amorphous InGaZnO4 of low density (5.24 g/cm³), Zn atom (bonded to 4 O; to 5 O without the defect; 2.43 Å from the defect) at an O vacancy (charge 0; the missing O was bonded to 1 In, 1 Ga and 2 Zn; nearest metals Ga at 1.5 Å, In at 1.9 Å, Zn at 2.4 Å, Zn at 2.5 Å and Zn at 3.6 Å)
functional: r2SCAN
remark: not checked against measurements; a learned potential made the glass; with the core hole its sign may differ
initial-state Zn 1s core-level binding energy shift relative to the Zn average in the defect-free film: 0.55 eV
initial-state Zn 1s core-level shift (CLS) from the same atom's binding energy in the pristine structure: 0.33 eV

amorphous In-Zn mixed oxide with a molar In-to-Zn ratio of 1:3, Zn atom (bonded to 4 O; 2.98 Å from the defect) at interstitial H (charge -1; as a hydroxyl; nearest metals Zn at 2.0 Å, Zn at 2.2 Å, Zn at 2.6 Å, In at 2.6 Å and Zn at 2.7 Å)
functional: r2SCAN
remark: not checked against measurements; a learned potential made the glass; it may ionize in a larger cell; metals trap two of the electrons, and in HSE06 such forms are almost never as stable as charge +1; without the cell's charged background, about 0.2 eV higher per unit of positive charge; with the core hole its sign may differ
initial-state Zn 1s core-level binding energy shift relative to the Zn average in the defect-free film: -0.12 eV
initial-state Zn 1s core-level shift (CLS) from the same atom's binding energy in the pristine structure: -0.13 eV